AlB2-type VB2 (P6/mmm), (10-11) surface by RPBE -> ΔE_ads of undissociated H2O at the RPBE level -0.26 eV
cubic Pt3Al, (111)-oriented surface by RPBE -> ΔE_ads of undissociated H2O at the RPBE level -0.22 eV
Pd19Tl5 (Pmm2), (001)-oriented surface by RPBE -> ΔE_ads of undissociated H2O at the RPBE level -0.11 eV